Simulation summary

C₁₀H₆CdN₁₀O₆ in C2/c by r2SCAN+rVV10 => electrons per atom (filled shells, Cd 4d) 10, band centre from the valence band top (filled shells, Cd 4d) -6.49 eV, electrons per atom (filled shells, C 2p) 2.5, band centre from the valence band top (filled shells, C 2p) -5.79 eV, electrons per atom (filled shells, O 2p) 4.5, band centre from the valence band top (filled shells, O 2p) -3.18 eV
AuHf₄Si₄ in C2/m by DFT-r2SCAN => electrons per atom (filled shells, Hf 5d) 3.3, band centre from the Fermi level (filled shells, Hf 5d) -2.58 eV, electrons per atom (filled shells, Au 5d) 9.4, band centre from the Fermi level (filled shells, Au 5d) -6.18 eV, electrons per atom (filled shells, Si 3p) 3.0, band centre from the Fermi level (filled shells, Si 3p) -4.19 eV
BaGe₂Ir in Cmcm by DFT-r2SCAN => electrons per atom (filled shells, Ge 4p) 3.0, band centre from the Fermi level (filled shells, Ge 4p) -3.20 eV
Bi₂CrHf₃Zr₃ in P6̄2m by DFT-r2SCAN => electrons per atom (filled shells, Hf 5d) 3.1, band centre from the Fermi level (filled shells, Hf 5d) -1.70 eV, electrons per atom (filled shells, Zr 4d) 3.1, band centre from the Fermi level (filled shells, Zr 4d) -1.73 eV, electrons per atom (filled shells, Cr 3d) 5.0, band centre from the Fermi level (filled shells, Cr 3d) -1.98 eV
Rh2TaSi in I4/mmm by DFT-r2SCAN => electrons per atom (filled shells, Rh 4d) 8.3, band centre from the Fermi level (filled shells, Rh 4d) -3.46 eV, electrons per atom (filled shells, Ta 5d) 3.9, band centre from the Fermi level (filled shells, Ta 5d) -3.69 eV, electrons per atom (filled shells, Si 3p) 2.9, band centre from the Fermi level (filled shells, Si 3p) -4.64 eV
GeSSb in Pnna by r2SCAN+rVV10 => electrons per atom (filled shells, Ge 4s) 1.3, band centre from the valence band top (filled shells, Ge 4s) -8.92 eV, electrons per atom (filled shells, Ge 4p) 2.4, electrons per atom (filled shells, Sb 5s) 1.7, band centre from the valence band top (filled shells, Sb 5s) -8.28 eV, electrons per atom (filled shells, Sb 5p) 3.1
C8H4ClNO2Te in P21/c by r2SCAN+rVV10 => electrons per atom (filled shells, N 2p) 3.0, band centre from the valence band top (filled shells, N 2p) -4.82 eV, electrons per atom (filled shells, Te 5s) 1.8, band centre from the valence band top (filled shells, Te 5s) -10.38 eV, electrons per atom (filled shells, Te 5p) 3.1, band centre from the valence band top (filled shells, Te 5p) -2.78 eV
AsCoNi in Amm2 by DFT-r2SCAN => electrons per atom (filled shells, As 4p) 3.9, band centre from the Fermi level (filled shells, As 4p) -5.38 eV
BiIO₂Pb in Cmcm by DFT-r2SCAN => electrons per atom (filled shells, Bi 6p) 1.5, band centre from the valence band top (filled shells, Bi 6p) -3.43 eV, electrons per atom (filled shells, O 2p) 5.0, band centre from the valence band top (filled shells, O 2p) -2.67 eV, electrons per atom (filled shells, I 5p) 5.4, band centre from the valence band top (filled shells, I 5p) -1.22 eV
CCu₂Y₆ in P2₁/c by DFT-r2SCAN => electrons per atom (filled shells, Y 4d) 2.0, band centre from the Fermi level (filled shells, Y 4d) -1.40 eV, electrons per atom (filled shells, Cu 3d) 9.7, band centre from the Fermi level (filled shells, Cu 3d) -3.17 eV, electrons per atom (filled shells, C 2p) 3.4, band centre from the Fermi level (filled shells, C 2p) -2.14 eV
Mg₂NiPd₉ in P4/mmm by DFT-r2SCAN => electrons per atom (filled shells, Ni 3d) 8.7, band centre from the Fermi level (filled shells, Ni 3d) -1.92 eV, electrons per atom (filled shells, Pd 4d) 9.4, band centre from the Fermi level (filled shells, Pd 4d) -2.67 eV
AlRhY₄Zn₂ in R3̄m by DFT-r2SCAN => electrons per atom (filled shells, Al 3p) 2.6, band centre from the Fermi level (filled shells, Al 3p) -1.95 eV